r2SCAN gives Sc6BiAs2P3 (space group C2/m) an interband ε2 (3 eV) of 14 and an interband ε2 (5 eV) of 8.3.